First-principles data

* intermetallic Co13Ni3 (Amm2, No. 38): r2SCAN meta-GGA ρλ product along the least favorable axis 10.4 ×10⁻¹⁶ Ω m², transport spin polarization 75 %